Computed values

Calculations on a single cobalt impurity atom in cubic Bi$_2$Ir$_2$O$_7$ (space group Fd$\bar{3}$m, #227) with r²SCAN (remark: it replaces Bi; with a chemical potential of -1.61 eV for the replaced atom) yield a heat of solution from its element of -1.67 eV.
With r2SCAN with HSE06 band edges, we obtain for Mg substituting for Sc in monoclinic Ga$_3$N$_4$Sc (space group Cm, #8) (in the growth that favours it most) (remark: further charges may be stable) a formation energy with Fermi level at valence band top (charge +1) of 1.37 eV, a formation energy with Fermi level at valence band top (charge 0) of 0.90 eV and a formation energy with Fermi level at valence band top (charge -1) of 1.67 eV.